Computed values

- RbLaS2 in R-3m, +2% biaxial strain in the (0001) plane, other dimensions held: WC (remark: without LO-TO splitting) highest optical phonon frequency at Γ 230 cm-1
- MgSc$_2$PbO$_6$ in Imm2: DFT (PBE) calculated minimum direct energy gap 0.677 eV
- ordered Ta$_{0.5}$Nb$_{0.5}$C in Cm, +0.5% uniaxial strain along [001]: PET-OMat-S (machine-learned potential) strain energy per atom 0.366 meV atom⁻¹, axial stress under uniaxial loading (tensile positive) 1.982 GPa
- cubic PbTiO3 in Pm-3m: GW (G0W0@PBE) (remark: doubtful: the step to a band edge, which was taken from another method's bands, may not hold here) calculated band-gap energy 3.05 eV